We ran HSE06 on r²SCAN geometries on wz-CdS (P6_3mc) with 2.78% Ga substitution on the Cd sublattice, 5.5×10²⁰ cm⁻³ (periodically repeated neutral impurity, at the pure host's r2SCAN+rVV10 lattice constants, SOC not included) (remark: not checked against measurements) and found that its Fermi level above the conduction band edge is 0.957 eV. When MgZnO2 (Pmc21) with Sb on 6.25% of the Mg sites (1.3×10²¹ cm⁻³) (ordered alloy, periodic array of neutral dopants, at the undoped r2SCAN lattice, site symmetry m, no spin-orbit coupling) is calculated with LAK on r²SCAN geometries (remark: not checked against measurements; another form is close in energy, and other methods may prefer it), the Fermi level above the conduction band edge (undoped host with as many electrons in rigid bands) is 1.084 eV and the density of states at the Fermi level (undoped host with as many electrons in rigid bands) is 2.3e+21 per eV per cm³. When InGaZnO$_{4}$ (R3m) containing 3.1×10²¹ cm⁻³ of Br_O defects (6.25% of O sites) (Ga, Zn in separate layers, ordered array of neutral dopants, site adjacent to 1 Ga and 3 Zn atoms, undoped-host r2SCAN cell, site point group 3m, SOC off) is calculated with TASK on r²SCAN geometries (remark: not checked against measurements; the structure may be peculiar to so small a cell), the Fermi level above the conduction band edge (undoped host with as many electrons in rigid bands) is 1.899 eV and the density of states at the Fermi level (undoped host with as many electrons in rigid bands) is 3.3e+21 per eV per cm³. We ran r2SCAN on S-doped AlP (F-43m, 6.25% of P sites substituted, 1.5×10²¹ cm⁻³) (periodic neutral impurities, r2SCAN lattice of the undoped host, spin-orbit coupling neglected) (remark: not checked against measurements) and found that its Fermi level above the conduction band edge (undoped host with as many electrons in jellium) is 0.521 eV. When BP (F-43m) with C replacing 1.56% of the B atoms (6.7×10²⁰ cm⁻³) (periodic neutral impurities, r2SCAN lattice of the undoped host, spin-orbit coupling neglected) is calculated with TASK on r²SCAN geometries (remark: not checked against measurements; the Fermi level is uncertain), the Fermi level above the conduction band edge is 0.151 eV. When MgZnO$_{2}$ in space group Pmc2₁ doped to 1.3×10²¹ cm⁻³ with Cl on the O sublattice (3.12% of sites) (ordered alloy, periodic array of neutral dopants, site beside 2 Mg and 2 Zn, at the undoped r2SCAN lattice, site symmetry m, no spin-orbit coupling) is calculated with TASK on r²SCAN geometries (remark: not checked against measurements; another form is close in energy, and other methods may prefer it), the Fermi level above the conduction band edge (undoped host with as many electrons in rigid bands) is 1.021 eV and the density of states at the Fermi level (undoped host with as many electrons in rigid bands) is 2.3e+21 per eV per cm³. When MgZnO$_{2}$ (Pmc2₁) with Al replacing 3.12% of the Mg atoms, a dopant density of 6.6×10²⁰ cm⁻³ (ordered-alloy model without spin-orbit coupling, periodic arrangement of neutral dopant atoms, undoped bulk r2SCAN cell dimensions) is calculated with r2SCAN (remark: not checked against measurements), the Fermi level above the conduction band edge (undoped host with as many electrons in rigid bands) is 0.752 eV and the density of states at the Fermi level (undoped host with as many electrons in rigid bands) is 1.6e+21 per eV per cm³. When MgZnO$_{2}$ (Pmc2₁) with Sb replacing 3.12% of the Mg atoms, a dopant density of 6.6×10²⁰ cm⁻³ (ordered-alloy model without spin-orbit coupling, periodic arrangement of neutral dopant atoms, undoped bulk r2SCAN cell dimensions) is calculated with LAK on r²SCAN geometries (remark: not checked against measurements), the Fermi level above the conduction band edge (undoped host with as many electrons in rigid bands) is 0.740 eV and the density of states at the Fermi level (undoped host with as many electrons in rigid bands) is 1.6e+21 per eV per cm³. We ran r2SCAN on the 3C polytype of SiC (F-43m) with sulfur substituting for 3.12% of the carbon at a dopant density of 1.5×10²¹ cm⁻³ (periodic neutral impurities, r2SCAN lattice of the undoped host, spin-orbit coupling neglected) (remark: not checked against measurements) and found that its Fermi level above the conduction band edge (undoped host with as many electrons in rigid bands) is 0.960 eV and its density of states at the Fermi level (undoped host with as many electrons in rigid bands) is 5.6e+21 per eV per cm³. We ran TASK on r²SCAN geometries on cubic ZnS (F-43m) with Br on 3.12% of the S sites (8.0×10²⁰ cm⁻³) (periodic array of neutral dopants, at the undoped r2SCAN lattice, no spin-orbit coupling) (remark: not checked against measurements; the sampled k-points may miss some valleys) and found that its Fermi level above the conduction band edge (undoped host with as many electrons in jellium) is 0.868 eV. When Zn$_{2}$SnO$_{4}$ (P$_{4122}$) doped with 3.1×10^21 cm^-3 Cl on O sites (6.25% substitution) (periodic array of neutral dopants, site beside 3 Zn and 1 Sn, at the undoped r2SCAN lattice, no spin-orbit coupling) is calculated with LAK on r²SCAN geometries (remark: not checked against measurements), the Fermi level above the conduction band edge (undoped host with as many electrons in jellium) is 1.916 eV. We ran r²SCAN on r²SCAN+rVV10 geometries on Cl-doped 2H-WSe$_{2}$ (P63/mmc) with 2.08% of Se sites substituted (6.7×10²⁰ cm⁻³) (layered bulk crystal, periodic neutral dopants, pristine r2SCAN+rVV10 cell, no SOC) (remark: not checked against measurements; the sampled k-points may miss some valleys) and found that its Fermi level above the conduction band edge (undoped host with as many electrons in jellium) is 0.160 eV. When GaAlAs2 (P-4m2) with Si on 12.5% of the Al sites (1.4×10²¹ cm⁻³) (ordered alloy, periodic array of neutral dopants, at the undoped r2SCAN lattice, no spin-orbit coupling) is calculated with LAK on r²SCAN geometries (remark: not checked against measurements; the sampled k-points may miss some valleys), the Fermi level above the conduction band edge is 0.444 eV. We ran r2SCAN on the Ia-3 phase of In$_{2}$O$_{3}$ with lead incorporated at 1.56% of its indium sites (4.8×10²⁰ dopants per cm³) (ordered neutral dopants, site CN = 6 (O neighbors), undoped-host lattice (r2SCAN), site sym. 2, w/o SOC) (remark: not checked against measurements; another form is close in energy, and other methods may prefer it; the Fermi level is uncertain) and found that its Fermi level above the conduction band edge is 0.719 eV. We ran LAK on r²SCAN geometries on cubic BN (F-43m) doped with Sn on 1.56% of the B sites (1.3×10²¹ cm⁻³) (periodic neutral impurities, r2SCAN lattice of the undoped host, spin-orbit coupling neglected) (remark: not checked against measurements) and found that its Fermi level above the conduction band edge (undoped host with as many electrons in rigid bands) is 0.467 eV and its density of states at the Fermi level (undoped host with as many electrons in rigid bands) is 4.5e+21 per eV per cm³. When Se-doped AlSb (F-43m, 6.25% of Sb sites substituted, 1.1×10²¹ cm⁻³) (periodically repeated neutral impurity, at the pure host's r2SCAN+rVV10 lattice constants, SOC not included) is calculated with TASK on r²SCAN geometries (remark: not checked against measurements; the sampled k-points may miss some valleys), the Fermi level above the conduction band edge is 0.257 eV.